Formula; Space group; Case; Functional; Calculated lowest direct bandgap [eV]
Ca₃WO₆; P2₁/c; [100]–[010] shear strain: +2.25%; HSE; 4.903
InAl₂As₃; I4̄m2; at the lattice parameters of InAl₂P₃; r²SCAN; 1.834
La₅NaS₈; I4̄; -; GGA-PBEsol; 1.831
Ca₂SrHf₂O₇; I4/mmm; -; GGA-PBEsol; 3.706